Simulation summary

* parallel-stacked bilayer WS2 along the AbA BcB → AbA CaC sliding path, out-of-plane pressure of 4 GPa, stacking labeled bottom to top, anions in uppercase: optB86b-vdW (remark: not checked against measurements; sensitive to the choice of valence shells) shear domain wall energy (Frenkel-Kontorova model) 1.537 eV/nm, formation energy of a tensile domain wall within the FK model 2.442 eV/nm, tensile domain wall width (Frenkel-Kontorova model) 4.30 nm